Ca2Pd3Sb4 (I4/mmm), neutral Pd vacancy (site 2 of 3), 36-atom cell, from the pure elements
functional: r2SCAN
defect formation energy: 1.1 eV

In₄Se₃S (P-3m1, No. 164), neutral Se vacancy (site 2 of 3), 48-atom cell, from the pure elements
functional: r²SCAN+D3(BJ)
defect formation energy: 2.6 eV

Sn₂Si₆C₅Ge₃ (Pm, No. 6), neutral Si vacancy (site 6 of 6), 32-atom cell, from the pure elements
functional: HSE06
remark: doubtful: it includes the strain energy of another functional's geometry
defect formation energy: 0.6 eV

Ag₃Pd₁₂V (P4/mmm, No. 123), neutral Pd vacancy (site 2 of 5), 32-atom cell, from the pure elements
functional: r²SCAN+D3(BJ)-ATM
defect formation energy: 1.2 eV

Ga₂CuSc₂ (P4/mbm, No. 127), neutral Cu vacancy, 30-atom cell, from the pure elements
functional: SevenNet-l3i5 (machine-learned potential)
defect formation energy: 1.3 eV

TiZr₂GeO₈ (C222, No. 21), neutral Zr vacancy, 48-atom cell, from the pure elements
functional: PBEsol
defect formation energy: 15.7 eV

FeTaAs (Pnma, No. 62), neutral Ta-on-Fe antisite, 24-atom cell, from the pure elements
functional: HSE06
remark: doubtful: it includes the strain energy of another functional's geometry
defect formation energy: 0.7 eV

Ta6CoSn2 (P31m), neutral H interstitial, 27-atom cell, from the pure elements
functional: HSE06
remark: doubtful: it includes the strain energy of another functional's geometry
defect formation energy: 0.0 eV

W₅Ti₃ (C2/m, No. 12), neutral W vacancy (next to 2 Ti and 12 W), 24-atom cell, Ti-rich
functional: PET-OMat-S (machine-learned potential)
defect formation energy: 4.1 eV

AgMg₂Ca₃ (C2/m, No. 12), neutral Mg vacancy (next to 2 Ag, 8 Ca and 4 Mg), 36-atom cell, from the pure elements
functional: SevenNet-0 (machine-learned potential)
defect formation energy: 0.3 eV

MoW₂NbS₈ (Pmm2, No. 25), neutral S vacancy (site 3 of 4), 24-atom cell, from the pure elements
functional: optB88-vdW
remark: doubtful: it includes the strain energy of another functional's geometry
defect formation energy: 2.9 eV

CoIrLaSi₂ (I-4m2, No. 119), neutral Si-on-Co antisite, 25-atom cell, from the pure elements
functional: r2SCAN
defect formation energy: 1.3 eV

ScLiC₂O₆ (R-3, No. 148), neutral C vacancy, 30-atom cell, from the pure elements
functional: MACE-MPA-0 (machine-learned potential)
defect formation energy: 6.5 eV

SnGa₄Zn₃Ca₂ (P-4m2, No. 115), neutral C at an interstitial site, 30-atom cell, from the pure elements
functional: PBEsol
defect formation energy: 2.6 eV

CrAg7 (Fm-3m), neutral Ag vacancy (next to 12 Ag), 32-atom cell, Cr-rich
functional: PBEsol
defect formation energy: 1.2 eV

Al₄Ni₂Mn (R-3m, No. 166), neutral Mn vacancy, 28-atom cell, from the pure elements
functional: PBEsol
defect formation energy: 0.3 eV